Calculated properties

| Formula | Symmetry | Case | Functional | Result |
|---|---|---|---|---|
| molybdenum silicide (MoSi₂) | No. 180 | (0001) facet | DFT-r2SCAN | surface energy σ 2.21 J m⁻² |
| La₂Si₃O₉ | No. 176 | - | r²SCAN0 | static k value 8.5 |
| Y₂CuS₂O₁₄Te₂ | No. 2 | - | r²SCAN+U | largest site-resolved magnetic moment 0.72 μ_B; Js 0.00 T; energy advantage of parallel spin alignment over the best alternative arrangement -2 meV per magnetic atom |
| Ho2AgIn3 | P3m1 | - | DFT-r2SCAN | density 8.88 g/cc; energy above the convex hull of competing phases -12 meV per atom; density of states at the Fermi energy 0.17 per eV per atom |